Calculated properties

Ni7Pd5 [C2/m], (001) surface by BEEF-vdW, on RPBE's structures → adsorption energy ΔE_O calculated with the BEEF-vdW functional 0.04 eV, adsorption energy ΔE_C calculated with the BEEF-vdW functional 1.86 eV, difference in adsorption energies ΔE$_{ads}$(C) − ΔE$_{ads}$(O) at the BEEF-vdW level 1.82 eV
Hf2CuB3 [P-3m1], (0001) surface, slab: large by BEEF-vdW, on RPBE's structures → adsorption energy ΔE_O calculated with the BEEF-vdW functional -0.34 eV
Cu$_2$IrRu [P-3m1], (0001) surface plane, slab: large by BEEF-vdW, on RPBE's structures → adsorption energy ΔE_O calculated with the BEEF-vdW functional 0.57 eV, ΔE_CO* (BEEF-vdW) -0.65 eV, BEEF-vdW adsorption energy of O relative to that of CO 1.22 eV
Sc$_2$AsP [Fd-3m], (100) surface plane by BEEF-vdW, on RPBE's structures → adsorption energy ΔE_O calculated with the BEEF-vdW functional -0.12 eV
Ni$_7$Co [Fm-3m], (111) surface plane by BEEF-vdW, on RPBE's structures → adsorption energy ΔE_O calculated with the BEEF-vdW functional -0.01 eV
Pd$_4$KSe$_2$Cl$_4$ [P-42m], (001) surface plane, slab: large by BEEF-vdW, on RPBE's structures (remark: relaxed again to a volume 11% larger than its try's) → adsorption energy ΔE_O calculated with the BEEF-vdW functional 3.57 eV, ΔE_OOH* (BEEF-vdW) 4.31 eV, BEEF-vdW adsorption energy of O relative to that of OOH -0.74 eV
PbLa2Sb2Te3 [Cmcm], (010) surface by BEEF-vdW, on RPBE's structures → adsorption energy ΔE_O calculated with the BEEF-vdW functional 0.60 eV
Sn$_3$Pt$_2$Ca [Pn-3m], (111) surface plane, slab: large by BEEF-vdW, on RPBE's structures → adsorption energy ΔE_O calculated with the BEEF-vdW functional -0.28 eV, ΔE_CO* (BEEF-vdW) -0.59 eV, BEEF-vdW adsorption energy of O relative to that of CO 0.31 eV
AlPt$_5$Fe$_3$ [C2], (001) surface plane, slab: large by BEEF-vdW, on RPBE's structures → adsorption energy ΔE_O calculated with the BEEF-vdW functional 0.77 eV
Hg$_2$Zr$_2$Hf$_2$C$_3$ [R-3m], (0001) surface plane by BEEF-vdW, on RPBE's structures → adsorption energy ΔE_O calculated with the BEEF-vdW functional 1.48 eV
Pd9Au2Hg2InSb2 [Cmmm], (010) surface by BEEF-vdW, on RPBE's structures → adsorption energy ΔE_O calculated with the BEEF-vdW functional 2.54 eV, ΔE_OOH* (BEEF-vdW) 3.97 eV, BEEF-vdW adsorption energy of O relative to that of OOH -1.42 eV
Pd$_3$S$_8$ [R-3], (10-11) surface plane by BEEF-vdW, on RPBE's structures → adsorption energy ΔE_O calculated with the BEEF-vdW functional 1.22 eV, ΔE_OOH* (BEEF-vdW) 3.90 eV, BEEF-vdW adsorption energy of O relative to that of OOH -2.68 eV
Sc$_2$GeS [R-3m], (10-14) surface plane by BEEF-vdW, on RPBE's structures → adsorption energy ΔE_O calculated with the BEEF-vdW functional -1.01 eV
PdFe$_3$ [Fm-3m], (110) surface plane by BEEF-vdW, on RPBE's structures → adsorption energy ΔE_O calculated with the BEEF-vdW functional -0.84 eV, adsorption energy ΔE_N calculated with the BEEF-vdW functional -0.48 eV, difference in adsorption energies ΔE$_{ads}$(N) − ΔE$_{ads}$(O) at the BEEF-vdW level 0.35 eV
Sn$_3$Pt$_7$ [C2/m], (100) surface plane by BEEF-vdW, on RPBE's structures → adsorption energy ΔE_O calculated with the BEEF-vdW functional 1.61 eV, ΔE_CO* (BEEF-vdW) -1.16 eV, BEEF-vdW adsorption energy of O relative to that of CO 2.77 eV
BiSc$_2$Sb [R-3m], (10-14) surface plane, slab: large by BEEF-vdW, on RPBE's structures → adsorption energy ΔE_O calculated with the BEEF-vdW functional -0.87 eV
SnPtMg [F-43m], (111) surface plane, slab: large by BEEF-vdW, on RPBE's structures → adsorption energy ΔE_O calculated with the BEEF-vdW functional -0.11 eV, ΔE_CO* (BEEF-vdW) -0.80 eV, BEEF-vdW adsorption energy of O relative to that of CO 0.69 eV
Ir$_3$Mn [P6$_3$/mmc], (0001) surface plane by BEEF-vdW, on RPBE's structures → adsorption energy ΔE_O calculated with the BEEF-vdW functional 0.10 eV, ΔE_CO* (BEEF-vdW) -2.00 eV, BEEF-vdW adsorption energy of O relative to that of CO 2.10 eV